Experimentally, Al2O3 (phase not stated) has an electron affinity of 1.92 eV. At the PBE level, a (110)-oriented surface of theta-Al₂O₃ (film thickness 11.4 Å) shows a conduction band minimum below the vacuum level of 3.15 eV.
According to rSCAN, the (11-20) surface of GaAlN2 (R3m) (9.5 Å film) has a conduction band minimum below the vacuum level of 3.65 eV.